{"formula": "amorphous Sn38Zn35Ge27 oxide", "xc": "r²SCAN with HSE06's shift", "remark": "a learned potential made the glass", "refractive index (633 nm)": 1.962}
{"formula": "glassy In0.35Sn0.35Si0.3O1.825", "xc": "r²SCAN with HSE06's shift", "remark": "a learned potential made the glass", "refractive index (633 nm)": 1.903}
{"formula": "glassy C0.56Si0.38N0.06 (density 2.334 g/cm³)", "xc": "r²SCAN with HSE06's shift", "remark": "a learned potential made the glass; this method failed a lab check: refractive index", "refractive index (633 nm)": 2.787}
{"formula": "amorphous Zn69Ga26Sn5 oxide", "xc": "r²SCAN with HSE06's shift", "remark": "a learned potential made the glass", "refractive index (633 nm)": 2.005}
{"formula": "glassy Si–C–H (59 at.% Si, 21 at.% C and 20 at.% H, density 2.345 g/cm³)", "xc": "r²SCAN with HSE06's shift", "remark": "a learned potential made the glass; this method failed a lab check: refractive index", "refractive index (633 nm)": 3.264}
{"formula": "glassy Si0.78N0.22 (density 2.442 g/cm³)", "xc": "r²SCAN with HSE06's shift", "remark": "a learned potential made the glass; this method failed a lab check: refractive index", "refractive index (633 nm)": 3.514}
{"formula": "glassy Zn0.5Ga0.27Si0.17Ge0.06O1.365", "xc": "r²SCAN with HSE06's shift", "remark": "a learned potential made the glass", "refractive index (633 nm)": 1.823}
{"formula": "glassy In0.47Zn0.27Zr0.16Ga0.1O1.445", "xc": "r²SCAN with HSE06's shift", "remark": "a learned potential made the glass", "refractive index (633 nm)": 2.091}
{"formula": "glassy Sn0.43Zn0.3Al0.14Ga0.13O1.565", "xc": "r²SCAN with HSE06's shift", "remark": "a learned potential made the glass", "refractive index (633 nm)": 1.992}
{"formula": "amorphous In52Sn48 oxide", "xc": "r²SCAN with HSE06's shift", "remark": "a learned potential made the glass", "refractive index (633 nm)": 2.116}
{"formula": "glassy In0.71Sn0.18Al0.11O1.59", "xc": "r²SCAN with HSE06's shift", "remark": "a learned potential made the glass", "refractive index (633 nm)": 2.078}
{"formula": "amorphous Sn52Ga29Mg19 oxide", "xc": "r²SCAN with HSE06's shift", "remark": "a learned potential made the glass", "refractive index (633 nm)": 1.970}
{"formula": "glassy Si–C–N–H (52 at.% Si, 10 at.% C, 29 at.% N and 9 at.% H, density 2.494 g/cm³)", "xc": "r²SCAN with HSE06's shift", "remark": "a learned potential made the glass; this method failed a lab check: refractive index", "refractive index (633 nm)": 2.759}
{"formula": "amorphous Zn51In39Si10 oxide", "xc": "r²SCAN with HSE06's shift", "remark": "a learned potential made the glass", "refractive index (633 nm)": 2.023}
{"formula": "amorphous In50Sn27Ga14Al9 oxide", "xc": "r²SCAN with HSE06's shift", "remark": "a learned potential made the glass", "refractive index (633 nm)": 2.040}
{"formula": "glassy Sn0.34Ga0.33In0.33O1.67", "xc": "r²SCAN with HSE06's shift", "remark": "a learned potential made the glass", "refractive index (633 nm)": 2.045}
{"formula": "glassy In0.5Sn0.28Al0.16Zn0.06O1.61", "xc": "r²SCAN with HSE06's shift", "remark": "a learned potential made the glass", "refractive index (633 nm)": 2.038}
{"formula": "glassy Zn0.75In0.09W0.09Sn0.07O1.295", "xc": "r²SCAN with HSE06's shift", "remark": "a learned potential made the glass", "refractive index (633 nm)": 2.078}
{"formula": "glassy Zn0.43Sn0.37In0.2O1.47", "xc": "r²SCAN with HSE06's shift", "remark": "a learned potential made the glass", "refractive index (633 nm)": 2.099}
{"formula": "glassy Sn0.37Al0.3Ga0.2Zn0.13O1.62", "xc": "r²SCAN with HSE06's shift", "remark": "a learned potential made the glass", "refractive index (633 nm)": 1.924}
{"formula": "amorphous Sn53In36Zn11 oxide", "xc": "r²SCAN with HSE06's shift", "remark": "a learned potential made the glass", "refractive index (633 nm)": 2.102}
{"formula": "amorphous In31Hf29Ga21Sn19 oxide", "xc": "r²SCAN with HSE06's shift", "remark": "a learned potential made the glass", "refractive index (633 nm)": 2.026}
{"formula": "glassy Zn0.8W0.2O1.4", "xc": "r²SCAN with HSE06's shift", "remark": "a learned potential made the glass", "refractive index (633 nm)": 2.001}
{"formula": "glassy In0.65Sn0.24Zn0.11O1.57", "xc": "r²SCAN with HSE06's shift", "remark": "a learned potential made the glass", "refractive index (633 nm)": 2.136}